When FeSbO4 [I41md] (-1.2% biaxial strain in the (001) plane) is calculated with PBEsol+DMFT, the largest lasting magnetic moment of any d shell in the paramagnetic regime is 4.703 μB and the largest instantaneous d-shell magnetic moment is 4.731 μB.